Simulation summary

PBEsol predicts that BeGaB (F-43m) has an average DOS within approximately ±0.2 eV of the Fermi level of 0.046 states/eV per atom, a Voigt–Reuss–Hill shear modulus of 108.0 GPa, a VRH-averaged elastic modulus E of 259.8 GPa, an elastic constant C11 of 323.1 GPa, an elastic constant C12 of 56.78 GPa and an elastic constant C44 of 93.84 GPa.

r2SCAN predicts that chalcopyrite CuBSe2 (+1.5% equibiaxial strain in (001)) has a strain perpendicular to the (001) plane of -1.627 %.

PBEsol predicts that Ti2Sn3C5 (R3m, no. 160) (remark: doubtful) has a lattice thermal conductivity in the c direction at 300 K of 19.48 W/(m K).

HSE12s gives TiCuAg (I4mm, no. 107) (remark: without LO-TO splitting) a highest phonon wavenumber at q = 0 (without LO–TO splitting) of 233 1/cm.

r2SCAN predicts that YCuSnSe2S (Cc, no. 9) has a low-frequency dielectric constant of 21.

HSE06 gives Na2HgSnS3Te (Cm, no. 8) a theoretical E_g of 1.6 eV.

r2SCAN+D3(BJ)-ATM+SOC gives Hf2TiSe4Te2 (P3m1, no. 156) an average DOS within approximately ±0.2 eV of the Fermi level of 0.223 states/eV per atom.

vdW-DF-cx predicts that As2SSe2 (R-3m, no. 166) (-1.5% equibiaxial strain in (0001)) has a cell volume per atom of 22 Å³/atom.

r2SCAN predicts that ZnPbO3 (R32, no. 155) has a ρ of 8.631 g/cc, an average nearest-neighbor distance of 2.089 Å, a cell parameter a of 5.415 Å, a unit-cell parameter c of 14.57 Å and a mean distance d_avg of the 6 nearest atoms from the Pb site of 2.196 Å.

r2SCAN predicts that LuZr3N4 (Cmmm, no. 65) has an e-ph coupling constant of 0.669 and a conduction-electron mean free path at 300 K of 5.490 nm.

MACE-MPA-0 (machine-learned potential) gives AgZnBiO4 (I-4, no. 82) (remark: doubtful: it relaxed to a cell whose proportions differ from the given one's by over 8%) a Voigt–Reuss–Hill shear modulus of 10.82 GPa, a VRH-averaged elastic modulus E of 29.71 GPa, an elastic constant C11 of 61.25 GPa, an elastic constant C12 of 41.78 GPa, an elastic constant C13 of 33.90 GPa and an elastic constant C33 of 35.90 GPa.

vdW-DF2 gives SrCa2Zr3N6 (C2/m) a cell volume per atom of 15 Å³/atom.

PET-OMat-S (machine-learned potential) predicts that ordered Hg0.75Mg0.25Se (R3m, no. 160) has a cell volume per atom of 30 Å³/atom.

PBEsol predicts that WPt5 (P-62m, no. 189) (under uniaxial strain of +3% in the [1-100] direction, other dimensions fixed) (remark: without LO-TO splitting) has a highest phonon wavenumber at q = 0 (without LO–TO splitting) of 178 1/cm.

PBEsol gives Ba2IrH5 (I4mm, no. 107) a bulk modulus of 39 GPa.

rev-vdW-DF2 gives CdI2-type SiS2 ([11-20] axis strained uniaxially by +2.25%) a lowest zone-center optical phonon frequency (negative if imaginary) of 223.9 1/cm.

r2SCAN gives OsSi4Sb4 (P1, no. 1) (remark: doubtful) a low-frequency dielectric constant of 21.

optB86b-vdW gives Li2ReBr4Cl2 (P-1, no. 2) (remark: not the ground state; doubtful: it includes the strain energy of another functional's geometry) a ΔE_f of -1.2 eV atom⁻¹.

r2SCAN gives PtNi5 (P-6m2, no. 187) (remark: doubtful: the result may have an error that comes from the set-up or the analysis) a lowest zone-center optical phonon frequency (negative if imaginary) of -262.8 1/cm.

PBEsol predicts that InAlSb2 (P-4m2) has a cell volume per atom of 32 Å³/atom.

r2SCAN gives GaAl2N3 (P-3m1, no. 164) a lowest zone-center optical phonon frequency (negative if imaginary) of 161.3 1/cm, a lattice thermal conductivity (κ_xx + κ_yy + κ_zz)/3 at 300 K of 22.04 W/(m K), a lattice thermal conductivity in the c direction at 300 K of 19.55 W/(m K) and an orientation-averaged phonon thermal conductivity at 300 K for isotopically pure material of 22.18 W/(m K).

PBE0+SOC gives Al2GeS (I-42d, no. 122) a bulk modulus of 69 GPa.

r2SCAN predicts that K4Br2IClF4 (Amm2) has a hole effective mass (harmonic mean over directions) of 1.790 mₑ.

HSE06 predicts that ordered GaP0.6Sb0.4 (I-4m2, no. 119) (cell parameters taken from Al5P3Sb2) has a theoretical E_g of 1.0 eV.